Formula	Space group	Method	Result
Ti3V	Cmcm, orthorhombic	r²SCAN	root-mean-square Fermi velocity 2.57 10⁵ m/s; plasma frequency along a 3.65 eV; plasma frequency along b 2.72 eV; plasma frequency along c 2.85 eV
AsGaSc2	Cmcm, orthorhombic	r²SCAN	root-mean-square Fermi velocity 3.74 10⁵ m/s; plasma frequency along a 3.45 eV; plasma frequency along b 1.50 eV; plasma frequency along c 3.14 eV
Hf3Te2	I4/mmm, tetragonal	r²SCAN	root-mean-square Fermi velocity 4.67 10⁵ m/s; plasma frequency along a 3.62 eV; plasma frequency along b 3.62 eV; plasma frequency along c 1.42 eV; mean plasma frequency within the layers in r2SCAN 3.62 eV
Sc2BiSe	R-3m	r²SCAN	root-mean-square Fermi velocity 4.78 10⁵ m/s; plasma frequency along a 3.97 eV; plasma frequency along b 3.97 eV; plasma frequency along c 2.89 eV
Ni3Pd4	C2/m, monoclinic	r²SCAN	root-mean-square Fermi velocity 3.68 10⁵ m/s; plasma frequency along a 5.34 eV; plasma frequency along b 5.01 eV; plasma frequency along c 5.19 eV
Al4W	Cmmm, orthorhombic	r²SCAN	root-mean-square Fermi velocity 5.20 10⁵ m/s; plasma frequency along a 3.87 eV; plasma frequency along b 4.92 eV; plasma frequency along c 6.35 eV
L12 AlCu3	Pm-3m, cubic	r²SCAN	root-mean-square Fermi velocity 11.92 10⁵ m/s; plasma frequency along a 9.27 eV; plasma frequency along b 9.27 eV; plasma frequency along c 9.27 eV
BV2	I4/mcm, tetragonal	r²SCAN	root-mean-square Fermi velocity 3.36 10⁵ m/s; plasma frequency along a 3.40 eV; plasma frequency along b 3.40 eV; plasma frequency along c 5.17 eV
Y3N2	R-3m	r²SCAN	root-mean-square Fermi velocity 3.42 10⁵ m/s; plasma frequency along a 3.38 eV; plasma frequency along b 3.38 eV; plasma frequency along c 1.45 eV; mean plasma frequency within the layers in r2SCAN 3.38 eV
Au2BaPd3	P6/mmm, hexagonal	r²SCAN	root-mean-square Fermi velocity 4.89 10⁵ m/s; plasma frequency along a 2.88 eV; plasma frequency along b 2.88 eV; plasma frequency along c 4.94 eV
MgN4W3	Pm-3m, cubic	r²SCAN	root-mean-square Fermi velocity 6.10 10⁵ m/s; plasma frequency along a 6.51 eV; plasma frequency along b 6.51 eV; plasma frequency along c 6.51 eV
Ir3NiSi2	P-4m2, tetragonal	r²SCAN	root-mean-square Fermi velocity 6.97 10⁵ m/s; plasma frequency along a 7.09 eV; plasma frequency along b 7.09 eV; plasma frequency along c 6.41 eV